Calculated properties

formula	space group	case	method	remark	result
a single Ni adatom on Al(111)	-	unreacted with the surface	r2SCAN+rVV10	this method missed its lab check	adatom adsorption energy vs. free atom, sign chosen so that positive means bound 3.86 eV
PZT 50/50	R3m, #160	W interstitial (W<sub>i</sub>), optimal growth conditions for doping, W at -2.56 eV on a chemical-potential scale where the pure element is 0	r2SCAN with HSE06 band edges	a lower state may be missing; an unsure finite-size correction; not checked against measurements	E<sub>form</sub> at the VBM (q = +6) -7.45 eV; midgap formation energy 4.19 eV
RuO(EtCp) adsorbed on Ru(10-11)	-	-	rev-vdW-DF2	this method missed its lab check	E<sub>f</sub> (vs. Ru(s), CH<sub>4</sub>(g), H<sub>2</sub>O(g), H<sub>2</sub>(g)) 5.00 eV
gas-phase formation of SiHCl<sub>2</sub>NHC(CH<sub>3</sub>)<sub>3</sub> and H<sub>2</sub> from SiH<sub>2</sub>Cl<sub>2</sub> and (CH<sub>3</sub>)<sub>3</sub>CNH<sub>2</sub> by protonolysis	-	-	ωB97M-V//ωB97X-D3(BJ)	this method missed its lab check on activation energies	enthalpy barrier at 298 K with respect to the free reactants on the singlet potential energy surface 128.8 kJ mol⁻¹
Al<sub>2</sub>O<sub>3</sub> on InAs(001) (In-term.)	-	In atom (bonded to 2 O at 2.05 to 2.10 Å and 2 As at 2.61 to 2.62 Å; 0.7 Å into the InAs from the interface) in a stack	HSE06	one small model of the interface	ground-state IAO charge of In 0.80 e
fluorinated wurtzite ZnO(10-10), with 11.9 F per nm²	-	Cl atom (in Cl3Hf; bonded to Hf) of reacted HfCl4 (split into Cl3Hf (on F, O and Zn) and Cl (on Zn)), θ = 0.75 nm⁻²	r2SCAN on r2SCAN+rVV10 geometries	the surface is metastable, as it has a lower form; other products may be lower	Bader charge on Cl in the ground state -0.60 e; Bader charge of Cl with the core hole (hole charge included) 0.11 e; adsorbate's uptake of Bader electrons in response to core ionisation (overstates the charge transfer) 0.27
niobium disilicide	P6<sub>2</sub>22, #180	0.2 at.% Nb-rich	PBEsol + dilute-defect thermodynamics	the same calculation in r2SCAN missed its lab check on diffusion in compounds; a lower path may exist	effective E<sub>a</sub> of diffusion by the Nb vacancy mechanism at 300 °C, basal plane, sum of formation and migration energies 9.51 eV; E<sub>a</sub> = E<sub>f</sub> + E<sub>m</sub> for diffusion in the ab plane mediated by Nb antisite-vacancy pairs at 300 °C, effective value 2.20 eV; E<sub>a</sub> = E<sub>f</sub> + E<sub>m</sub> for diffusion in the ab plane mediated by Si antisite-vacancy pairs at 300 °C, effective value 15.43 eV; total effective activation energy for diffusion perpendicular to the c axis by vacancy pairs (divacancies) at 300 °C, formation plus migration 8.28 eV; effective activation energy for Nb interstitial-mediated diffusion in the basal plane at 300 °C (formation + migration) 4.76 eV
Ti:Hf<sub>0.5</sub>Zr<sub>0.5</sub>O<sub>2</sub> in the antipolar Pbca phase, 18.8 cation% Ti	-	0 GPa, Hf<sub>13</sub>Zr<sub>13</sub>Ti<sub>6</sub>O<sub>64</sub> quasirandom supercell, single configuration	PBEsol	not checked against measurements	shortest axis of the pseudocubic unit cell 4.946 Å; intermediate-length cell edge in the pseudocubic setting 5.012 Å; longest pseudocubic lattice constant 5.182 Å
P21/c Hf<sub>0.5</sub>Zr<sub>0.5</sub>O<sub>2</sub> with 6.25% of the cations replaced by Al, charge-balanced by O vacancies at 1.56% site concentration	-	coherent with the (111) plane of the polar phase at -2% biaxial strain, in its own most stable orientation, one SQS supercell (Hf<sub>15</sub>Zr<sub>15</sub>Al<sub>2</sub>O<sub>63</sub>)	r²SCAN	not checked against measurements; the polar phase is strongly distorted; the monoclinic phase is strongly distorted	energy relative to the polar orthorhombic Pca2_1 film -2.0 meV per formula unit
180° ferroelectric domain wall lying in the (11-20) plane of wurtzite Al<sub>0.667</sub>Gd<sub>0.333</sub>N	-	(11-20) armchair IDB, one 240-site random-alloy cell	r2SCAN+rVV10	-	mean bond length d<sub>av</sub> of Al away from the domain wall 1.937 Å; mean bond length d<sub>av</sub> of Gd away from the domain wall 2.280 Å; mean bond distance around Al atoms at the domain wall 1.929 Å; mean bond distance around Gd atoms at the domain wall 2.308 Å
In-Ga-Zn oxide (amorphous, 1:3:6 metal atomic ratio)	-	Ga atom (bonded to 4 O; 3.95 Å from the defect) at an O vacancy (charge +2; the missing O was bonded to 1 Ga and 3 Zn; nearest metals Zn at 2.1 Å, Ga at 2.3 Å, Zn at 2.5 Å, Zn at 2.6 Å and Zn at 3.1 Å)	HSE06 on r2SCAN geometries	such values missed their lab check; a learned potential made the glass; includes a lasting rearrangement of the glass	⁷¹Ga quadrupolar coupling constant C_Q -12.0 MHz
(101)-oriented α-cristobalite SiO<sub>2</sub> with a single-silanol surface concentration of 4.9 × 10¹⁴ cm⁻²	-	Sc atom (bonded to 11 C, and to O of the surface) of intact adsorbed ScCp3, θ = 0.61 nm⁻²	HSE06 ΔSCF on r2SCAN+rVV10 geometries	not checked against measurements; partly dissociated, with a bond stretched by over 18%; less sure for a transition metal in a compound	core-level Sc 2p3/2 binding-energy shift (relative to Sc bonded to 15 C in gaseous ScCp3) -0.65 eV
zinc-blende GeSi	F-43m	Hf on Si's site, ordered model, neutral	PBEsol (partly with r2SCAN force constants) + T-matrix	not checked against measurements; from a small supercell, whose images affect the defect strongly; the real, disordered material conducts heat much less well	resonance frequency for phonon scattering 1.4 THz
phosphorus-doped germanium (Fd-3m) with a substitutional dopant concentration of 6.8×10²⁰ cm⁻³ (1.56 at.%)	-	neutral dopants in a periodic supercell, undoped r2SCAN lattice parameters, without SOC, CBM taken at L	TASK on r2SCAN geometries	the same calculation in HSE06 missed its lab check; the band edge that is followed isn't the host's outermost in this method	calculated electron-induced band gap change in the pristine host (jellium model, equal carrier density) -0.012 eV
GaN(0001) with Ga on-top site coverages θ(OH) = 0.75 and θ(H<sub>2</sub>O) = 0.25	-	band of the bend of OH bonded to Ga (mixed with the wag of OH2 bonded to Ga; the higher in wavenumber of 2 such; 7 modes per cell), cell area 1.0 nm²	PBEsol	not checked against measurements; the slab has an unscreened polarization field	infrared band strength per cell for out-of-plane polarisation 87 km/mol
process SiH<sub>3</sub>(OAc)(g) + e⁻ → SiH<sub>3</sub>(g) + OAc⁺(g, rearranged) + 2e⁻	-	-	CCSD(T)//ωB97X-D3(BJ)	not checked against measurements	E<sub>th</sub> (thermochemical, 0 K) 12.56 eV
Si-Ge bond breaking by F⁻(aq) in SiGe modeled as a SiH<sub>2</sub>(OH)-Ge(GeH<sub>3</sub>)<sub>3</sub> cluster	-	plus 3 explicit H2O, etchant conc. 1 M, proceeding associatively	r2SCAN-D4/SMD//B3LYP-D4	this method missed its lab check	Gibbs free energy of the product complex relative to the separated reactants at 25 °C -36.3 kJ mol⁻¹
platinum silicide	Pnma, #62	(201) slab, outer planes as cut: Pt/Si/Pt/Si at depths of 0.0/0.1/0.3/0.6 Å, axes: 5.7 × 3.6 × 6.0 Å	rev-vdW-DF2	not checked against measurements	surface energy γ 1.52 J m⁻²
β-Si<sub>3</sub>N<sub>4</sub> (0001) facet functionalized with NH<sub>2</sub> at 6.0/nm² and NH at 6.0/nm²	-	Mo atom (in F4H2MoN; bonded to 4 F and N, and to N of the surface) of the adsorbed product of the step N-MoF5* + NH3 → N-MoF4(NH2)* + HF (earlier: MoF6 binds at N-H and loses F as HF), θ = 0.67 nm⁻²	HSE06 ΔSCF on r2SCAN+rVV10 geometries	not checked against measurements; the product may have lower forms; less sure, as electrons probably drifted into a level that the hole pulls down; functionals disagree widely; less sure for a transition metal in a compound	ΔE<sub>B</sub>(Mo 3d5/2) relative to Mo bound to 6 F in MoF<sub>6</sub>(g) -8.21 eV
reactant complex of the gas-phase reaction Al(CH3CH(CH3)O)(CH3)2 + SiH3OH → Al(CH3CH(CH3)O)(OSiH3)(CH3) + CH4	-	singlet; second reactant: a molecular model of a lone silanol, in its smallest model; surface modeled: silica	ωB97X-D3(BJ)	-	interatomic distance R(Al-C) for the bond cleaved during the reaction 1.95 Å; MBO of the Al–C bond that breaks in the reaction 1.09; interatomic distance R(H-O) for the bond cleaved during the reaction 0.96 Å; MBO of the H–O bond that breaks in the reaction 0.94; r(Al–O) for the bond made in the reaction 1.88 Å; bond order (Mayer) of the Al–O bond formed on going from reactants to products 0.56
a-In-Ga-O (cation ratio In:Ga = 1:5)	-	O atom (bonded to 3 Ga; 2.72 Å from the defect) at interstitial H (charge -1; as a hydroxyl; nearest metals Ga at 2.4 Å, Ga at 2.7 Å, In at 2.7 Å, Ga at 2.9 Å and Ga at 3.6 Å)	r²SCAN	such values missed their lab check; a learned potential made the glass; metals trap two of the electrons, and in HSE06 such forms are almost never as stable as charge +1; includes a lasting rearrangement of the glass	electric quadrupole coupling constant C_Q of the O-17 nucleus 5.85 MHz; electric field gradient asymmetry parameter 0.70
polar orthorhombic (Pca21) HfO<sub>2</sub> with V on 6.25% of the cation sites and N on 3.12% of the anion sites	-	zero stress, single Hf<sub>30</sub>V<sub>2</sub>O<sub>62</sub>N<sub>2</sub> SQS, homogeneous polarization switching via Pbcm, O ions crossing the cation planes	HSE06 on r2SCAN+rVV10 geometries	-	calculated energy band gap (at the transition state) 3.78 eV
clean (110) facet of W	-	(cyclopentadienyl)tris(dimethylamido)hafnium adsorbed on a full inhibitor layer of hexanethiol (bound by HexSH → C6H13S* + ½ H2; 6.1 per nm²), 1.48 nm² supercell	r2SCAN+rVV10	not checked against measurements	energy of molecular adsorption, with negative values meaning bound -0.44 eV
ZrN	Fm-3m	free-standing 0.4 nm thick (111) film, 3 atomic layers, both faces Zr-terminated	RPBE on rescaled r2SCAN geometries	-	density of states at the Fermi level 0.714 states/(eV atom)